Computed values

At the RPBE level, Sb diffusion along the (10-11)[1-210] symmetric tilt grain boundary in hcp Ru (remark: the same calculation in r2SCAN missed its lab check) shows an activation energy for migration of the Sb–vacancy pair on Ru sites along [1-210] of 1.98 eV and an activation energy for migration of the Sb–vacancy pair on Ru sites along [10-1-2] of 2.61 eV.